* F on O's site in amorphous Ga-Zn oxide (Ga:Zn = 1:5), at an O site originally bonded to Zn at 1.82 Å, Zn at 2.05 Å, Zn at 2.12 Å, Zn at 2.18 Å: HSE06 (remark: a learned potential made the glass; not checked against measurements; one site in one model; one of its charges may have a lower form) (-/+) thermodynamic transition level below the conduction band edge -0.36 eV
* Cl_O defect in a-In-Ga-O (In/Ga = 1/2), at an O site originally bonded to Ga at 1.88 Å, Ga at 1.94 Å, Ga at 2.03 Å, Ga at 2.07 Å: HISS (remark: a learned potential made the glass; not checked against measurements; one site in one model; one of its charges may have a lower form; includes a lasting rearrangement of the glass) (-/+) thermodynamic transition level below the conduction band edge -0.40 eV